DFT results

compound & space group & case & functional & remark & result & lab value \\
\hline
Ru2Cu3Al5 & P4/mmm & Zn substituting for Al (next to 6 Al and 8 Ru), 1 in 20 & r2SCAN & - & density of states N(E) averaged over approximately E$_{F}$ ± 0.4 eV 0.322 states/eV per atom & - \\
LiInO2 & R-3m & - & PBEsol & - & theoretical smallest direct gap 2.496 eV & - \\
ordered Ta$_{0.25}$Nb$_{0.75}$Co$_{2}$ & P$\bar{4}$m2, No. 115 & titanium replacing niobium (next to 12 Co and 4 Nb), 1 in every 6 substituted & LDA & - & unit cell dimension a 4.652 Å; lattice parameter c 6.578 Å; average distance from the impurity site to the 16 nearest atoms 2.747 Å; relative change in volume per atom -0.536 % & - \\
GeSi2N4 & P21/m & (010) surface, 7.4 Å film & PBE+D3 & - & ionization energy 5.84 eV & - \\
LiFeTiO$_{4}$ & C2, No. 5 & neutral titanium-on-iron antisite defect, supercell of 28 atoms & PBE & - & average nearest-neighbor outward relaxation at the defect site -0.048 Å; maximum host-atom displacement 0.097 Å & - \\
Ga$_{6}$Se$_{3}$Te$_{2}$S & - & neutral selenium vacancy defect (site 2 of 2) in a sheet, supercell of 36 atoms & PBEsol & doubtful & electron affinity χ 4.72 eV & - \\
ordered ZnSe$_{0.5}$Te$_{0.5}$ (11$\bar{2}$0) & R3m, No. 160 & slab thickness = 8.4 Å & HSE06@PBE & - & electron affinity χ 3.53 eV & - \\
ordered Sn$_{0.5}$Ge$_{0.5}$BiSbTe$_{4}$ & - & ultrathin sheet & PBE & doubtful: it includes the strain energy of another functional's geometry & formation energy from the elements -0.14 eV per atom & - \\
AgAl$_{3}$ & C2/m, No. 12 & neutral aluminum vacancy defect (next to 4 Ag and 8 Al), supercell of 36 atoms & PBE+D3(BJ) & - & density of states N(E) averaged over approximately E$_{F}$ ± 0.4 eV 0.377 states/eV per atom & - \\
hexagonal yttrium sesquioxide (11$\bar{2}$0) & P$\bar{3}$m1, No. 164 & slab thickness = 3.6 Å & PBE & - & electron affinity χ 1.76 eV & Y2O3 (Ia-3): electron affinity = 1.84 eV \\
LuSiGeNbO$_{8}$ & I$\bar{4}$m2, No. 119 & - & PBE & - & ρ$_{calc}$ 5.933 g/cm3; average nearest-neighbour interatomic distance 1.776 Å; unit cell dimension a 6.740 Å; lattice parameter c 6.120 Å; average nearest-neighbor distance around Si (CN = 4) 1.641 Å; average nearest-neighbor distance around Ge (CN = 4) 1.766 Å & - \\
GaBAsN & Cm, No. 8 & - & PBEsol & doubtful & direction-averaged hole mass m$_{h}$ (harmonic mean) 0.471 m0 & - \\